DFT results

- HfO2 in Pca21, F on O's site next to Ti on Hf's site, charge 0, spin 1/2, on the O site with 3 Hf at a mean 2.10 Å, about C1 symmetry, nucleus: O with 1 Ti at 2.10 Å and 3 Hf at 2.12 to 2.23 Å, 2.1 Å from the atom with the most spin: r2SCAN on HSE06 geometries (remark: the electron may be partly the host's own; in a test radical the isotropic part was over 25% off the all-electron value) isotropic ¹⁷O HFCC 0.47 MHz, ¹⁷O anisotropic hfi parameter (A∥ − a)/2 -2.24 MHz